DFT results

| crystal | symmetry | method | result |
|---|---|---|---|
| Sr2Pd3In6 | P-62m, no. 189 | r2SCAN | occupation n_4d per Pd atom 9.4; occupied Pd 4d band center relative to the Fermi level -2.93 eV; occupation n_5s per In atom 1.2; occupied In 5s band center relative to the Fermi level -5.35 eV; occupation n_5p per In atom 2.1; occupied In 5p band center relative to the Fermi level -2.66 eV |
| Ca2TiRh5Si2 | P4/mbm, no. 127 | r2SCAN | occupation n_3d per Ti atom 2.7; occupied Ti 3d band center relative to the Fermi level -2.32 eV; occupation n_4d per Rh atom 8.5; occupied Rh 4d band center relative to the Fermi level -2.93 eV; occupation n_3p per Si atom 2.8; occupied Si 3p band center relative to the Fermi level -4.37 eV |
| Ba3AgSb2O9 | P-3m1, no. 164 | r2SCAN | occupation n_5p per Sb atom 1.1; occupied Sb 5p band center relative to the Fermi level -5.40 eV; occupation n_2p per O atom 5.2; occupied O 2p band center relative to the Fermi level -2.79 eV |
| Ce2AmN3 | Immm, no. 71 | r2SCAN | occupation n_5d per Ce atom 1.7; occupied Ce 5d band center relative to the Fermi level -2.80 eV; occupation n_4f per Ce atom 1.0; occupied Ce 4f band center relative to the Fermi level -1.24 eV; occupation n_6d per Am atom 1.4; occupied Am 6d band center relative to the Fermi level -2.65 eV |
| Tb2CoGa8 | P4/mmm, no. 123 | r2SCAN | occupation n_4p per Ga atom 1.9; occupied Ga 4p band center relative to the Fermi level -3.52 eV |
| MgAg4Al2 | I4/mmm | r2SCAN | occupation n_4d per Ag atom 9.8; occupied Ag 4d band center relative to the Fermi level -5.66 eV; occupation n_3p per Al atom 2.9; occupied Al 3p band center relative to the Fermi level -3.55 eV |
| Pd6Au5Te | Immm | r2SCAN | occupation n_5p per Te atom 3.8; occupied Te 5p band center relative to the Fermi level -5.54 eV |
| Mg2Rh4Zn3 | C2/m, no. 12 | r2SCAN | occupation n_4d per Rh atom 8.8; occupied Rh 4d band center relative to the Fermi level -2.06 eV; occupation n_3d per Zn atom 10; occupied Zn 3d band center relative to the Fermi level -7.03 eV |
| SrHgTc2O8 | P-3m1, no. 164 | r²SCAN+rVV10 | occupation n_5d per Hg atom 10; Hg 5d-band center vs. VBM (occupied states) -4.01 eV; occupation n_4d per Tc atom 4.2; Tc 4d-band center vs. VBM (occupied states) -5.82 eV; occupation n_2p per O atom 4.7; O 2p-band center vs. VBM (occupied states) -3.47 eV |
| Ca2ZnAl3 | Cm, no. 8 | r2SCAN | occupation n_3d per Zn atom 10; occupied Zn 3d band center relative to the Fermi level -7.33 eV; occupation n_3p per Al atom 2.9; occupied Al 3p band center relative to the Fermi level -2.32 eV |
| La2RhBi4 | P-4m2 | r²SCAN+rVV10 | occupation n_5d per La atom 2.1; occupation n_4f per La atom 0.2; occupied La 4f band center relative to the Fermi level -1.34 eV; occupation n_4d per Rh atom 8.4; occupied Rh 4d band center relative to the Fermi level -2.27 eV; occupation n_6s per Bi atom 1.7 |
| Nb3V8Mo | P3m1 | r2SCAN | occupation n_4d per Nb atom 4.3; occupied Nb 4d band center relative to the Fermi level -1.68 eV; occupation n_3d per V atom 4.0; occupied V 3d band center relative to the Fermi level -1.42 eV; occupation n_4d per Mo atom 5.3; occupied Mo 4d band center relative to the Fermi level -1.88 eV |
| K2Sn(BO3)2 | R-3m, no. 166 | r2SCAN | occupation n_3p per K atom 6.0; K 3p-band center vs. VBM (occupied states) -11.89 eV; occupation n_5s per Sn atom 0.6; Sn 5s-band center vs. VBM (occupied states) -8.28 eV; occupation n_5p per Sn atom 1.0; Sn 5p-band center vs. VBM (occupied states) -5.52 eV |
| Sc3Hf2Zr3 | Immm, no. 71 | r2SCAN | occupation n_3d per Sc atom 1.8; occupied Sc 3d band center relative to the Fermi level -1.16 eV; occupation n_5d per Hf atom 3.1; occupied Hf 5d band center relative to the Fermi level -1.38 eV; occupation n_4d per Zr atom 3.3; occupied Zr 4d band center relative to the Fermi level -1.18 eV |
| RhPdB | Fdd2, no. 43 | r2SCAN | occupation n_4d per Rh atom 8.2; occupied Rh 4d band center relative to the Fermi level -3.16 eV; occupation n_4d per Pd atom 9.2; occupied Pd 4d band center relative to the Fermi level -2.99 eV; occupation n_2p per B atom 2.3; occupied B 2p band center relative to the Fermi level -4.50 eV |
| Ba2ZrOSe3 | Immm, no. 71 | r²SCAN+rVV10 | occupation n_4p per Se atom 5.1; Se 4p-band center vs. VBM (occupied states) -1.70 eV |